According to r2SCAN+rVV10, C$_{12}$H$_{13}$N$_{3}$O$_{2}$S (space group P$\bar{1}$) has a computed direct band gap of 3.31 eV.
According to r²SCAN, Zr$_{6}$AuSn$_{2}$ (space group P$\bar{6}$2m) has a second-order elastic constant C$_{11}$ of 195 GPa, a second-order elastic constant C$_{12}$ of 78.4 GPa, a second-order elastic constant C$_{13}$ of 93.6 GPa, a second-order elastic constant C$_{33}$ of 139 GPa and a second-order elastic constant C$_{44}$ of 71.2 GPa.
According to r²SCAN, Ba2Mg2Pd (space group C2/c) has a formation enthalpy of -0.26 eV/atom.
At the r2SCAN+rVV10 level, Ba$_{2}$Sr$_{4}$Sb$_{3}$O$_{2}$ (space group I4/mmm) shows an unscreened intraband plasma energy of 1.73 eV, a lowest unscreened intraband plasma energy over electric-field directions of 0.63 eV, a lowest plasmon energy of 1.09 eV, an above-plasmon transparency window width of 1.25 eV, a fraction of incident sunlight absorbed by an opaque specimen of 75 % and a daylight transmission at 10 nm thickness of 82 %.
At the r2SCAN+rVV10 level, Rb$_{3}$PrAc$_{2}$Se$_{6}$ (space group C2/m) shows a hole mass along the b-axis of 1.0 m₀, an effective hole mass 24° away from the [101] direction of 1.1 m₀ and an effective hole mass 18° away from the [10$\bar{1}$] direction of 3.2 m₀.
According to r2SCAN+rVV10, Sr5Bi2Te2S6 (space group P-3m1) has an electron eff. mass (ab plane) of 0.18 m₀.
According to r2SCAN+rVV10, CsPbYI6 (space group P312) has a conduction-band effective mass of 4.60 m₀.
At the r2SCAN+U level, Mn$_{2}$OF$_{2}$ (space group P1) shows a computed VBM–CBM gap of 1.71 eV.